Compound; Symmetry; Functional; Result
cubic titanium arsenide(1 0 0); Fm3̄m, cubic; r²SCAN; E_surf 0.68 J m⁻²
triclinic Al₂O₁₂Si₄; P1̄, triclinic; r²SCAN; ε_∞ (r2SCAN) 2.41
orthorhombic Al₅As₃S₃; Pmm2, orthorhombic; HSEsol; "computed minimum direct band gap 2.17 eV; computed E_g (with SOC) 2.15 eV; density ρ 3.06 g/cm3; ΔE vs. competing phases 46 meV atom⁻¹"
LaY7O12; C2/c; AMSET (on r²SCAN's bands); "photodiode electron mobility μ_n 56.2 cm²/Vs; μ_h (photodiode) 3.9 cm²/Vs"